First-principles data

1. Sr4SeS2Te [No. 47]: PBEsol (remark: doubtful) electron band mass 0.36 m₀
2. K2AlTlTe4 [No. 121]: r2SCAN+D3(BJ) directional harmonic mean hole mass ⟨1/mh*⟩⁻¹ 0.659 m₀, ΔE_mix vs. I4/mcm KTlTe2 and I4/mcm KAlTe2 7.608 meV/atom